DFT results

With r2SCAN on HSE06 geometries, we obtain for a defect pair of O-site F and a missing O atom in monoclinic hafnium oxide (#14) (charge 0, spin 1/2, on the O site with 4 Hf at a mean 2.20 Å and the O site with 3 Hf at a mean 2.08 Å, about C1 symmetry, nucleus: Hf with 6 O at 2.08 to 2.23 Å, 3.28 Å from the atom with the most spin) a net spin on the atom (in its Voronoi cell) of 0.142 electrons.
Calculations on Hf in place of one Si atom 0.6 Å below the Co/Si-terminated CoSi(100) surface with RPBE on rescaled rev-vdW-DF2 geometries (remark: the same calculation in rev-vdW-DF2 missed its lab check on pure metals) yield a segregation energy (from the like site 4.4 Å deep, negative if this site is favored) of -0.78 eV.
With HSE06-D3(BJ)//r2SCAN+rVV10, we obtain for the etch step (*O)3Zr(OH) + HF(g) + H2O(g) → (*O)3ZrF + H2O(g) + H2O(g) (HF replacing OH, with H2O as the proton's relay; Zr in place of the reacting Si atom) on SiO₂(101) surface in the α-cristobalite phase with a silanol number of 4.9 OH/nm² (single silanols) (1.63 nm² slab model) (remark: r2SCAN+rVV10 missed its lab check on barriers; a barrierless path may exist; a higher saddle may lie on the way; the saddle covers only a later part of the step; the saddle may be that of another motion) an activation barrier (from the start of the path) of 0.50 eV, a transition-state energy (relative to the separated reactants) of -1.54 eV and an overall barrier (largest rise from any state to a later one, desorption included) of 1.53 eV.
With ωB97M-V without VV10//ωB97X-D3(BJ), we obtain for gaseous Sb(NMe2) (name: (dimethylamido)antimony) (remark: a ground state's spin is unsure) a dipole moment of 0.90 D.
With r2SCAN, we obtain for cleavage through a sheet of Re on Al sites in the (111) plane of Al (Fm-3m) (3.63 Re per nm² or 1 per 4 primitive cells of the plane, neutral cell, cut between atomic planes 2.30 Å apart, with Re in the crystal before cleaving) a Bader charge of Re of -4.10 e, a shortest Re-Al distance of 2.732 Å and an expansion normal to the sheet of -0.18 Å.
With ωB97M-V//r2SCAN+rVV10, we obtain for the reaction Hf* + 4 F* + 2 PEt3(g) → Hf vacancy + HfF4(PEt3)2(g) at a top Hf atom (originally bonded to 6 F) on (100)-oriented HfF₄ surface (A = 1.52 nm² per surface cell) (remark: not checked against measurements) an overall reaction energy per atom removed of 1.79 eV.
With transition-state theory on HSE06-D3(BJ)//r2SCAN+rVV10 with a CCSD(T) cluster correction, we obtain for the reaction Br* + H* → HBr(g) (recombinative desorption) at two neighbouring rebonded atoms at a step's foot (Si-Br and Si-H) on otherwise Cl-covered Si(001)-2×1 with rebonded SB steps (4.73 nm² cell) (remark: r2SCAN+rVV10 missed its lab check on barriers; the products lie above the transition state; the saddle may be that of another motion) a log10 of the rate constant of crossing the barrier in s⁻¹ (400 °C) of -8.2, a log10 of the rate constant of crossing the barrier in s⁻¹ (600 °C) of -3.1, a log10 of the rate constant of crossing the barrier in s⁻¹ (800 °C) of 0.1 and a log10 of the rate constant of crossing the barrier in s⁻¹ (1000 °C) of 2.3.
With transition-state theory on ωB97M-V//r2SCAN+rVV10, we obtain for the reaction N-H* + Ru(EtCp)(dmpd) → N-Ru(dmpd)* + EtCpH (Ru(EtCp)(dmpd) = (2,4-dimethylpentadienyl)(ethylcyclopentadienyl)ruthenium) on AlN(0001) with every outermost Al atom capped, 75% by NH₂ and 25% by NH₃ (1.00 nm² supercell, gas pressure 10 Pa) (remark: r2SCAN+rVV10 missed its lab check on sticking probabilities; crowded by its periodic images; the polar slab has an unscreened field; with estimated vibrations) a log10 of the rate constant of the reaction from the adsorbed state in s⁻¹ (250 °C) of -22.3.
Calculations on polar orthorhombic (Pca21) ZrO2 with Gd on 6.25% of the cation sites and compensating vacancies on 1.56% of the O sites ((001) film at -3% biaxial strain, one quasi-random Zr30Gd2O63 cell, single domain, axis 1 the long one and 3 along the polarization as counted from fluorite) with PBEsol (remark: not checked against measurements) yield an elastic constant C11 of 393 GPa, an elastic constant C22 of 383 GPa, an elastic constant C33 of 423 GPa, an elastic constant C23 of 165 GPa, an elastic constant C13 of 135 GPa and an elastic constant C12 of 212 GPa.
Calculations on an In atom (neighbours O at 2.09, 2.14, 2.16, 2.17 and 2.26 Å; nearest metal Zn at 3.03 Å; 5.8 Å from the defect) at an O vacancy holding one H (charge 0; as H on metal; the missing O was bonded to 2 Ga and 1 Zn; nearest metals Ga at 1.7 Å, Zn at 2.0 Å, Ga at 2.8 Å, Ga at 3.3 Å and Ga at 3.3 Å) in amorphous indium gallium zinc oxide with an atomic ratio of In:Ga:Zn = 1:3:2 with LAK on r2SCAN geometries (remark: a learned potential made the glass; it may ionize in a larger cell; this form is never the stable one in HSE06) yield a net s spin on the atom (in its PAW sphere) of 0.002 electrons, a net p spin on the atom (in its PAW sphere) of -0.001 electrons and a net d spin on the atom (in its PAW sphere) of 0.000 electrons.
With DD-RSH-CAM, we obtain for Mo-site Bi in molybdenite (molybdenum disulfide) (#194) (remark: a charge may not be stable; this method missed its lab check) a lowest stable charge of -2 e.
Calculations on a Ga atom (bonded to 4 O; 3.42 Å from the defect) at an O vacancy holding two H (charge +2; as one H on metal and a hydroxyl; the missing O was bonded to 1 In, 1 Ga and 2 Zn; nearest metals Zn at 1.7 Å, Ga at 2.0 Å, Zn at 2.1 Å, In at 3.0 Å and Ga at 3.4 Å) in amorphous In-Ga-Zn oxide (In:Ga:Zn = 3:1:2) with r2SCAN (remark: not checked against measurements; a learned potential made the glass; includes a lasting rearrangement of the glass; without the cell's charged background, about 0.2 eV higher per unit of positive charge; with the core hole its sign may differ) yield an initial-state Ga 1s binding-energy shift (relative to its element's mean in the defect-free film) of 0.05 eV and an initial-state Ga 1s binding-energy shift (relative to the same atom without the defect) of 0.02 eV.
Calculations on a free pair of neutral fluorine and scandium atoms (pair energy minus the sum of the isolated-atom energies, lowest state found) with scalar-relativistic MP2 (remark: not checked against measurements) yield an interaction energy (1.5 Å apart) of -4.710 eV.
With ωB97X-D3(BJ), we obtain for gaseous GeCl2(NMe2)⁻ (singlet, anion of: dichloro(dimethylamido)germanium) a Hirshfeld charge on the Ge atom of 0.09 e, a least positive Hirshfeld charge on one Cl atom of -0.39 e, a most positive Hirshfeld charge on one Cl atom of -0.34 e and a Hirshfeld charge on the dimethylamido ligand of -0.36 e.
Calculations on the reaction CHNH* → HCN* + H* on Ni/Si-terminated NiSi(010) (axes b < a < c) with harmonic transition-state theory on rev-vdW-DF2 (remark: this method missed its lab check on barriers) yield a log10 of the forward rate constant in s⁻¹ (200 °C) of 1.7, a log10 of the forward rate constant in s⁻¹ (300 °C) of 3.7, a log10 of the forward rate constant in s⁻¹ (400 °C) of 5.1 and a log10 of the backward rate constant in s⁻¹ (300 °C, per site at unit coverages) of 5.0.
With rev-vdW-DF2 on r2SCAN+rVV10 geometries, we obtain for a lone Br atom on a single substrate-free layer of pristine 2D h-BN (remark: barely checked against measurements) a binding energy (at its deepest site, against the free atom, positive if bound) of 0.59 eV and an energy relative to ½ Br2 (at its deepest site) of 0.65 eV.